Calculated properties

Ti2O3(SO4) [Pna21]
functional: HSE06
volume: 16.1 A^3/atom